First-principles data

Formula; Symmetry; Case; Functional; Remark; Result
ordered Hf0.5Zr0.5O2; Pc; nearest-neighbor Mg_Hf–Sr_Hf pair, polar orthorhombic phase, Hf and Zr in alternate (001) planes, charge 0, atom: O with 1 O at 1.51 Å, 1 Mg at 1.99 Å, 1 Zr at 2.23 Å and 1 Sr at 2.90 Å, 2.0 Å from the defect; DFT-r2SCAN; -; "ground-state partial charge on oxygen from Bader analysis -0.76 e; O Bader charge variation ΔQ with respect to the perfect lattice 0.56 e"
alpha-cristobalite SiO2 (101) surface, single silanol coverage 4.9 /nm²; -; "reaction O-Ti(C5Me5)(OMe)2* + O3 → O-Ti(OMe)2(C5Me5O3)* (oxidant's insertion; following O-H* + Ti(C5Me5)(OMe)3 → O-Ti(C5Me5)(OMe)2* + MeOH; the grafted Ti is bonded to one O of the surface), A = 1.63 nm² per surface cell"; HSE06-D3(BJ)//r2SCAN+rVV10; "not checked against measurements; its electronic state is in doubt"; pre-reaction adsorption energy, negative when bound -0.13 eV
In-Ga-Zn oxide (amorphous, 4:1:1 metal atomic ratio); -; "In atom (bonded to 5 O; 3.99 Å from the defect) at two interstitial H from a split H2 (charge 0; as one H on metal and a hydroxyl; the metals nearest to either H are In at 1.8 Å, In at 2.6 Å, In at 2.6 Å, In at 2.6 Å and In at 2.7 Å)"; HSE06 on r2SCAN geometries; "such values missed their lab check, which had only other elements; a learned potential made the glass; the sign means little, as η is near 1"; ¹¹⁵In nuclear quadrupole coupling constant (C_Q) -206 MHz
low-density amorphous InGaZnO4 (4.75 g/cm³); -; "O atom (bonded to 3 In and 1 Zn; to 1 In, 1 Ga and 1 Zn without the defect; 3.32 Å from the defect) at interstitial H (charge -1; as a hydroxyl; nearest metals Zn at 2.6 Å, Zn at 2.7 Å, In at 3.0 Å, Ga at 3.5 Å and In at 3.8 Å)"; LAK on r2SCAN geometries; "such values missed their lab check; a learned potential made the glass; the structure isn't a minimum in HSE06; metals trap two of the electrons, and in HSE06 such forms are almost never as stable as charge +1; includes a lasting rearrangement of the glass"; ¹⁷O quadrupolar coupling constant C_Q 1.63 MHz
zircon (ZrSiO4); -; Va_Zr, spin state with total moment 0 μB for defect charge -2 and 1 μB for defect charge -3; DFT-HSE06; "a lower electronic state was found; one charge is never the lowest (negative U); one vibration describes it poorly; such values missed their lab check"; "S (q = -2, from the q = -3 geometry) 27; accepting-mode phonon energy ħΩ for charge state -2, along the -2/-3 configuration coordinate 99 meV; S (q = -3, from the q = -2 geometry) 130; accepting-mode phonon energy ħΩ for charge state -3, along the -2/-3 configuration coordinate 33 meV"
a-In2O3; -; O atom (bonded to 3 In at 2.14 to 2.17 Å), non-defective cell, melt-quench realization 5; DFT-r2SCAN; "such values missed their lab check; a learned potential made the glass; the sign means little, as η is near 1"; "¹⁷O quadrupolar coupling constant C_Q 4.78 MHz; η_Q 0.96"
the gas-phase dissociative ionization e⁻ + BMe2(SiMe3) → BMe2 + SiMe3⁺ + 2 e⁻; -; -; r2SCAN-D4//ωB97X-D3(BJ); not checked against measurements; reaction threshold energy from thermochemistry at 0 K 9.61 eV
bulk BP (F-43m) in which Be substitutes for 6.25% of the B (N_Be = 2.7×10²¹ cm⁻³); -; periodic dopants in the neutral charge state, lattice vectors of the r2SCAN-relaxed undoped host, spin-orbit effects omitted; LAK on r2SCAN geometries; not checked against measurements; "shift of the valence band maximum on doping, referenced to the host atomic cores 0.282 eV; spectral weight P_Km(k) of the valence band edge state 92 %; Be-projected weight of the valence-band edge 4.8 %; conduction-band shift ΔE_c relative to the undoped crystal, aligned at the host cores 0.180 eV; unfolded spectral weight of the conduction band minimum 97 %; beryllium character of the conduction band edge 1.7 %"